DFT results

Compound; Case; Theory; Remark; Mean absolute C_Q(¹⁷O) (all sites) [MHz]; Average absolute ¹⁷O NQCC (C_Q) across the 38 sites bonded to 3 metal cations [MHz]; Average absolute ¹⁷O NQCC (C_Q) across the 46 sites bonded to 4 metal cations [MHz]
amorphous In-Ga-Zn-O (In:Ga:Zn = 1:3:6); 84 O atoms, defect-free, melt-quenched sample 6; r2SCAN meta-GGA; "such values missed their lab check; a learned potential made the glass"; 3.57; 4.64; 2.69